Simulation summary

Al2TaNbO8 (Cm, #8) was studied in SCAN, where its electron effective mass m* equals 1.50 m_0.
Within DFT-PBEsol, Mg2SnSiO6 (Cc, #9) is found to have an electron effective mass m* of 0.38 m_0.
YScTaNbO8 (P2, #3) was studied in WC (remark: doubtful), where its electron effective mass m* equals 2.70 m_0.
HfSn2N4 (P2_1/m, #11) was studied in DFT-r2SCAN, where its electron effective mass m* equals 0.31 m_0.
Within rev-vdW-DF2, a two-dimensional crystal of GaSe (C2/m, #12) (layer number N = 1) is found to have an electron effective mass m* of 0.31 m_0.
A two-dimensional crystal of Sb2SSeTe (R3m, #160) (layer number N = 1) was studied in PBE+D3(BJ), where its electron effective mass m* equals 0.11 m_0.
Within DFT-PBEsol, NaGaSi2O6 clinopyroxene is found to have an electron effective mass m* of 0.41 m_0.
Mg4I7Br (P3m1) was studied in PBE+D3(BJ), where its electron effective mass m* equals 0.57 m_0.
Within rev-vdW-DF2, a two-dimensional crystal of CrCl3 (C2/m, #12) (layer number N = 1) (remark: doubtful) is found to have an electron effective mass m* of 3.25 m_0.
HfZrCl8 (P2, #3) was studied in optB88-vdW (remark: doubtful), where its electron effective mass m* equals 4.66 m_0.
Within DFT-PBEsol, LuGaO3 (R3c) is found to have an electron effective mass m* of 0.36 m_0.
Within DFT-PBEsol, Mg4CdO5 (Immm) is found to have an electron effective mass m* of 0.29 m_0.
Within rSCAN, NaLi3I4 (Pm-3m) is found to have an electron effective mass m* of 0.31 m_0.
Within revPBE, CsTlPb2Br6 (Pmn21) is found to have an electron effective mass m* of 0.59 m_0.
HfSnGe2O8 (I-4m2, #119) was studied in DFT-PBEsol, where its electron effective mass m* equals 0.30 m_0.
ZnCd3Ge2Si2O12 (P1, #1) was studied in DFT-r2SCAN, where its electron effective mass m* equals 0.26 m_0.